First-principles data

compound  space group  system  experiment  theory  remark  result
monoclinic Na₄K₂I₅Cl  C2/m  -  -  AM05  doubtful: it includes the strain energy of another functional's geometry  formation energy -1.59 eV per atom
tetragonal sodium gallium telluride NaGaTe₂  P-4m2  +0.5% biaxial strain in the (001) plane  -  vdW-DF-C09  -  energy relative to the unstrained cell 0.235 meV/atom; mean in-plane stress, positive in tension 0.203 GPa
tetragonal zinc tungstate (ZnWO₄)  I4₁/a  -  -  PBEsol  -  hole mass (harmonic mean over directions) 2.766 m_e
orthorhombic Tl₂MnFCl₃  Immm  -  -  r2SCAN  not the ground state  formation energy -1.65 eV per atom
W4Fe  I4/m  on the lattice of Cr4Fe  -  PBEsol  -  density of states within about 0.2 eV of the Fermi level 0.774 states/eV per atom; spin polarisation near the Fermi level 3.71 %; largest spin moment on one atom 0.736 μB
hexagonal tantalum tin arsenide Ta₆Sn₂As  P-62m  -  -  PET-MAD-S 1.6 (machine-learned potential)  -  elastic constant C44 77.80 GPa; Poisson's ratio (Hill average) 0.324; longitudinal speed of sound in a polycrystal 4.155 km/s; transverse speed of sound in a polycrystal 2.120 km/s; elastic Debye temperature 268.1 K
orthorhombic MnPt₂Al intermetallic  Cmmm  -  -  PBEsol  not the ground state  lowest optical phonon at the zone centre (negative if imaginary) 32.09 cm⁻¹
cubic zinc gallium selenide (ZnGa₂Se₄)  Fd-3m  -  ZnGa2Se4 (phase not stated): band gap 2.2 eV (298 K, approximate value)  evGW0@r²SCAN  -  calculated band gap 1.51 eV